Compound  Space group  System  expt.  Theory  Remark  ΔE_f [eV/atom]
Ti2C (dititanium carbide)  P-3m1  -  -  r2SCAN  -  -0.75
TaNbS4  P-3m1  superlattice with a 2 + 2 repeat  -  LDA  -  -1.32
SmMnGa  P4/nmm  -  -  SevenNet-l3i5 (machine-learned potential)  -  -0.24
Sc4SbAsS2  R-3m  2 + 2 superlattice  -  PBEsol  -  -1.60
La2AuZnSiGe  P3m1  superlattice with a 2 + 2 repeat  -  r2SCAN  -  -0.85
FeNiCo6Al4  Pmmm  superlattice with a 1 + 1 repeat  -  PET-OMat-S (machine-learned potential)  -  -0.37
AgCuCdSnSe2S2  C2  1 + 1 superlattice  -  LDA  -  -0.37
IrCo4  I4/m  -  -  r2SCAN  doubtful: it includes the strain energy of another functional's geometry  0.04
TaNb2Mo3  Cmmm  -  -  r2SCAN  -  -0.15
ZnSnTe2  R-3m  superlattice with a 1 + 1 repeat  -  SG4  -  -0.23
TaMoVCrC2  Pm  superlattice with a 1 + 1 repeat  -  RPA@r2SCAN  -  -0.34
MnNiAl2  P4/mmm  -  -  LDA  -  -0.44
NiPtAuZn  P4/mmm  2 + 2 superlattice  -  PBEsol  -  -0.22
Mo6MgCd  P-4m2  superlattice with a 2 + 2 repeat  -  r2SCAN  -  0.31
CaLaCu2Si4  Amm2  -  -  r2SCAN  -  -0.53
RbAlP  C2/m  -  -  HSE06  -  -0.51
Ca4Pt4AlCd  Pmmm  1 + 1 superlattice  -  PET-OMAD-S (machine-learned potential)  -  -0.85
HfZrSn2S8  P21/m  superlattice with a 2 + 2 repeat  -  rev-vdW-DF2  -  -1.05
CuHg2GaSe2S2  Fmm2  superlattice with a 1 + 1 repeat  -  SevenNet-0 (machine-learned potential)  -  -0.34
TiNbMoCu  Pmmm  1 + 1 superlattice  -  BEEF-vdW  -  -0.06
La4GeSi3  Pmm2  -  -  PET-MAD-S 1.6 (machine-learned potential)  -  -0.84
CrB-type VB  Cmcm  -  formation enthalpy -138.49 kJ/mol (298 K)  r2SCAN-L  doubtful: it includes the strain energy of another functional's geometry  -0.85
Sr2VO3  P-3m1  -  -  RPA@r2SCAN  not the ground state  -2.58
WPtCu  P4/nmm  -  -  r2SCAN  -  -0.15